{"compound": "Cs2HgClBr3", "space_group": "Immm", "system": "(100) surface, 5.4 Å film", "method": "HISS+SOC", "theoretical smallest direct gap [eV]": 3.976}
{"compound": "V5P3", "space_group": "P63/mcm, #193", "system": "Te-for-P substitution, 1 of 12 replaced", "method": "DFT (PBEsol)", "substitution energy [eV]": 3.71}
{"compound": "Fe4PtNi", "space_group": "Pmmm", "method": "PET-OMat-S (machine-learned potential)", "remark": "doubtful: it relaxed to a cell whose proportions differ from the given one's by over 8%", "formation energy [eV per atom]": -0.03}
{"compound": "(001)-oriented CsBH4 surface", "space_group": "F-43m, #216", "system": "7.2 Å slab", "method": "DFT (PBEsol)", "ionization potential [eV]": 6.37}